DFT results

When rock salt Zn0.67Mg0.33O with Se on 2.08% of the anion sites (stress-free, one quasi-random Zn32Mg16O47Se cell) is calculated with r²SCAN+rVV10, the mean Bader charge of Zn is 1.31 e, the mean Bader charge of Mg is 1.75 e, the mean Bader charge of O is -1.47 e and the mean Bader charge of Se is -0.86 e.
When zinc blende Zn₀.₆₇Mg₀.₃₃O with S on 2.08% of the anion sites (stress-free, Zn₃₂Mg₁₆O₄₇S SQS supercell, one configuration) is calculated with r²SCAN+rVV10, the mean Bader charge of Zn is 1.26 e, the mean Bader charge of Mg is 1.73 e, the mean Bader charge of O is -1.42 e and the mean Bader charge of S is -1.01 e.
We ran r²SCAN+rVV10 on wurtzite AlN with 16.7% Zn and 16.7% Zr on the cation sublattice ((0001) epitaxial film, -1% biaxial strain, alloy modeled by one Al₃₂Zn₈Zr₈N₄₈ SQS) and found that its mean Bader charge of Zn is 1.08 e.
We ran r²SCAN+rVV10 on rock salt Zn0.67Mg0.33O with Se on 4.17% of the anion sites (stress-free, Zn₃₂Mg₁₆O₄₆Se₂ SQS supercell, one configuration) and found that its mean Bader charge of Zn is 1.29 e, its mean Bader charge of Mg is 1.75 e, its mean Bader charge of O is -1.47 e and its mean Bader charge of Se is -0.87 e.
We ran r²SCAN+rVV10 on ZnS, layered hexagonal, buckling suppressed by constraint, Ca dopant on 8.33% of cation sites (stress-free, Zn₄₄Ca₄S₄₈ SQS supercell, one configuration) and found that its mean Bader charge of Zn is 1.00 e, its mean Bader charge of Ca is 1.49 e and its mean Bader charge of S is -1.04 e.
When zinc-blende-type ZnS alloyed with Cd at a cation fraction of 4.17% (stress-free, Zn₄₆Cd₂S₄₈ SQS supercell, one configuration) is calculated with r²SCAN+rVV10, the mean Bader charge of Zn is 0.97 e, the mean Bader charge of Cd is 0.92 e and the mean Bader charge of S is -0.96 e.